Calculated properties

crystal  space group  system  theory  remark  d$_{min}$(B–Sb), q = +1 [Å]
tetragonal AlGaSb$_{2}$  P-4m2  B in an interstitial position (B$_{\mathrm{i}}$), an ordered alloy  DD-RSH-CAM  the guest may have taken a host atom's site  2.35